Crystal; Space group; Case; Functional; Remark; Result
MoRh4Cu; I422; -; PET-OMat-S (machine-learned potential); -; lowest optical phonon frequency at Γ (imaginary shown as negative) 36.30 cm-1
CuAgGa2Se4; #42; -; PET-OMAD-S (machine-learned potential); -; ΔE vs. I-4 order 16.39 meV/atom
HfFe4Zr; #216; [001] axis strained uniaxially by +2%; GAM; -; magnetization M 1.2 Bohr magnetons per atom
YCoIn5; #123; -; LDA; -; volume 21 Å3/atom
Cl; Cmce; -; MGGAC; -; electron band mass 2.88 m0
Cd2Mg3S3Se2; #44; (010)-plane biaxial strain: +1.6%, cell clamped out of plane; r²SCAN; -; "mean nearest-neighbour (NN) spacing 2.527 Å; minimum first-shell coordination distance d_min of Cd 2.580 Å; longest center-to-vertex distance in the Cd coordination polyhedron 2.662 Å"
In6IrTeSe; #190; -; r²SCAN; -; volume 25 Å3/atom
Pd3SeS5; #146; -; rev-vdW-DF2; -; electronic density of states near the Fermi level (within about 0.2 eV) 0.352 states/eV per atom
Au6InSn; #65; -; optB88-vdW; -; "spectral reflectance at 589 nm 70.92 %; n(589 nm) 1.871; optical extinction coefficient at a wavelength of 589 nm 4.183; n(193 nm) 1.198; optical extinction coefficient at a wavelength of 193 nm 1.791"
TiCoSi; #62; [100] axis strained uniaxially by +1%; LDA (VWN); -; electronic density of states near the Fermi level (within about 0.4 eV) 0.766 states/eV per atom
CsHg; #2; -; vdW-DF3-opt2; -; formation energy -0.3 eV atom⁻¹
Pt3Ni2CuAl6; #65; -2.25% (001) biaxial strain; PET-OMat-S (machine-learned potential); -; volume 14 Å3/atom
Zr2Nb2CN3; #44; -; SevenNet-l3i5 (machine-learned potential); -; lowest optical phonon frequency at Γ (imaginary shown as negative) 110.6 cm-1
ZrGeO4; #125; +1% (001) biaxial strain; r²SCAN; -; calculated VBM–CBM gap 4.0 eV
Sr2Ca2Sb2Se; #139; -; r²SCAN; -; volume 35 Å3/atom
chalcopyrite MgSiAs2; -; -4.5% (100) biaxial strain; WC; -; median of the energy distribution of optical transitions 3.992 eV
Rb2ZnSnTe4; #121; [001] axis strained uniaxially by -0.5%; HSE; -; average strain perpendicular to the loading direction 0.079 %
Pb2MgNSb; P4/mmm; -; vdW-DF-C09; -; electronic density of states near the Fermi level (within about 0.2 eV) 0.346 states/eV per atom
fcc Ar; Fm-3m; at 2 GPa; r2SCAN+D3(BJ); doubtful; volume 29 Å3/atom
Rb2AuI3Br2; #2; -; r²SCAN; doubtful; electron band mass 0.12 m0
LaCuGe; #187; -; WC; -; volume 21 Å3/atom
AgCuHgSnSe4; #40; -; GGA-PBEsol; -; volume 26 Å3/atom
AuVF6; #148; [0001] axis strained uniaxially by +3%; MACE-MPA-0 (machine-learned potential); -; volume 17 Å3/atom
SnGe3Se4; Pmmm; -; WC; doubtful: it includes the strain energy of another functional's geometry; formation energy -0.3 eV atom⁻¹
ZrRhPdCu; #47; -; HSE; -; calculated VBM–CBM gap 0.0 eV
CaSrTi2O6; #121; under 4 GPa pressure; GGA-PBEsol; -; volume 11 Å3/atom
ZrTi2Mo; #123; -; PET-MAD-S 1.6 (machine-learned potential); -; bulk modulus B 111 GPa
CoPt7; #139; -; EAM (force field); -; volume 15 Å3/atom
BaPbCu2Se2F2; #99; -; HSE; doubtful: it includes the strain energy of another functional's geometry; formation energy -1.7 eV atom⁻¹
Hf3Ti2Se7Te3; #156; -; vdW-DF2; doubtful: it includes the strain energy of another functional's geometry; formation energy -1.0 eV atom⁻¹
InIrF6; #148; -; WC; doubtful: it includes the strain energy of another functional's geometry; formation energy -1.8 eV atom⁻¹
Co3Pd5; P4/mmm; +3% biaxial strain in the (001) plane; LDA; -; volume 13 Å3/atom